First-principles data

We ran HSE06 on Be4 Ge3 Li8 Sn1 in P4̄3m and found that its average volume per atom is 12.8 Å³/atom.
We ran HSE06 on the (101̄0) face of Mg₂Si (magnesium silicide) in P6̄2m (d_slab = 12.2 Å) (remark: doubtful: it includes the strain energy of another functional's geometry) and found that its surface energy is 0.93 J/m².
We ran PBEsol on Al1 Au1 Mo1 Ti1 in Pmmm and found that its DOS within ~0.4 eV of EF is 0.648 states/eV per atom.
We ran PBEsol on tellurium-site arsenic (site 2 of 3) in Se1 Te2 Zn3 in Pmm2 (1/8 substitution) and found that its substitution energy E_sub is 1.17 eV.
We ran r2SCAN+D3(BJ) on a neutral Zr interstitial in ZrSnS3Se in Pmn21 (24-atom cell, from the pure elements) and found that its E_form is -3.74 eV.
We ran vdW-DF-C09 on a neutral missing iron atom in Cu1 Fe2 Sc5 in Fmmm (32-site supercell, all Δμ = 0 relative to the elemental phases) (remark: doubtful: it includes the strain energy of another functional's geometry) and found that its E_form is 0.71 eV.
We ran PBEsol on Ba substituting for La in CsRbLa2O4 in P-6m2 (1 in 8) and found that its net spin magnetic moment per cell is 1 μ_B and its maximum spin magnetic moment on a single atom is 0.134 μ_B.
When the (101) Ga4 Sc1 Ti2 surface in I4/mmm (d_slab = 12.5 Å) is calculated with r2SCAN+SOC, the DOS within ~0.2 eV of EF is 0.856 states/eV per atom.
When the (101̄0) Cd1 Pb5 S6 surface in P3̄m1 (d_slab = 7.1 Å) is calculated with r²SCAN, the electron affinity (EA) is 4.00 eV.
We ran r²SCAN on nickel-site silver in L10 NiPt in P4/mmm (1/16 substitution) and found that its DOS within ~0.4 eV of EF is 1.001 states/eV per atom, its spin polarisation of the electronic states near the Fermi level is -59.34 %, its net spin magnetic moment per cell is 19.89 μ_B and its maximum spin magnetic moment on a single atom is 1.027 μ_B.
When a neutral Ba vacancy (3-fold site) in Ba9In4N in P-1 (28-atom cell, from the pure elements) is calculated with MACE-MPA-0 (machine-learned potential), the E_form is 1.17 eV.
When the (110) Al5 Ni3 Pt2 surface in P4/mmm (d_slab = 8.3 Å) is calculated with PBEsol, the surface energy is 1.52 J/m².
We ran SevenNet-l3i5 (machine-learned potential) on the (110) Heusler GdAu₂In surface (d_slab = 7.3 Å) and found that its surface energy is 0.62 J/m².
When Fe3Ni in Immm is calculated with mBEEF, the DOS within ~0.2 eV of EF is 0.771 states/eV per atom, the avg. Fermi velocity vF is 3.358 10⁵ m/s, the spin polarisation of the electronic states near the Fermi level is -64.65 % and the maximum spin magnetic moment on a single atom is 2.807 μ_B.
We ran PET-OMat-S (machine-learned potential) on HfZr3Ir4Ni4 in Cm and found that its average volume per atom is 16.0 Å³/atom.
When the (100) face of Sb₂OS₂ (antimony oxysulfide) in Cmc2₁ (d_slab = 3.9 Å) is calculated with r²SCAN (remark: doubtful: the cells may differ in a second way, such as a distortion that only some of them made, so their differences needn't come from the stated change), the calculated minimum direct band gap is 1.856 eV.
When Mo2 Se1 Te3 in Pm is calculated with r2SCAN+D3(BJ), the formation energy is -0.38 eV atom⁻¹.
When I6 In1 Y1 in C2 is calculated with MS1 (remark: doubtful), the conduction-band effective mass is 0.84 m_e.
When Ge2 Si1 Ti3 Zr3 in P6̄2m is calculated with HSE06, the calculated bandgap energy is 0.00 eV.
We ran HSE06 on the (100) surface of AgZnVO4 in I-4 (7.6 Å film) and found that its calculated minimum direct band gap is 3.947 eV.
We ran HSE06 on Ag substituting for Ni (site 3 of 5) in Ni12ZnSb3 in P4/mmm (8.33% Ag) and found that its DOS within ~0.4 eV of EF is 0.405 states/eV per atom.
When Ag1 As1 Li2 Se4 in I4̄2m is calculated with PBEsol, the hole effective mass (harmonic mean over directions) is 1.218 m_e, the VRH shear modulus G is 8.43 GPa, the Hill-averaged Young's modulus is 23.44 GPa, the elastic stiffness coefficient c11 is 48.47 GPa, the elastic stiffness coefficient c12 is 37.81 GPa and the elastic stiffness coefficient c13 is 30.03 GPa.
When Co6BSn2 in Fm-3m is calculated with HSE06 (remark: doubtful: it includes the strain energy of another functional's geometry), the formation energy is 0.16 eV atom⁻¹.
When a thin film exposing the (010) face of Al2 Co1 Ni2 Ti1 (about 12 Å thick, orientation given in the ordered crystal's axes, with silicon in place of the outermost aluminum) is calculated with PBEsol, the workfunction is 4.94 eV.
We ran HSEsol on H substituting for N in Ti2ZnN in P63/mmc (1 in 8) and found that its DOS within ~0.4 eV of EF is 0.390 states/eV per atom.
When the (110) Bi1 In2 Sb1 surface in I4̄2d (d_slab = 7.0 Å) is calculated with r²SCAN, the electron affinity (EA) is 4.21 eV.
When a thin film exposing the (110) face of Ca1 In1 La1 Zn1 (roughly 8 angstroms thick) is calculated with HSE06, the calculated bandgap energy is 0.00 eV.
When the (112̄0) F6 Mn2 Sn1 surface in P3̄1m (d_slab = 8.3 Å) is calculated with r²SCAN, the IP is 5.27 eV.
When Fe7Co in P-6m2 is calculated with EAM (force field), the average volume per atom is 11.7 Å³/atom.
We ran r²SCAN on Bi1 Cu1 F2 S1 in Cmcm and found that its formation energy is -1.47 eV atom⁻¹.
We ran PBEsol on Pd1 Sb3 Zr2 in P4̄m2 and found that its DOS within ~0.4 eV of EF is 0.550 states/eV per atom.
We ran r²SCAN on the (100) Cu2 La1 P2 surface in P4/nmm (d_slab = 6.3 Å) and found that its ⟨dNN⟩ is 2.478 Å, its extent of the slab's atomic coordinates along the surface normal is 4.636 Å and its closest atom–atom distance is 2.318 Å.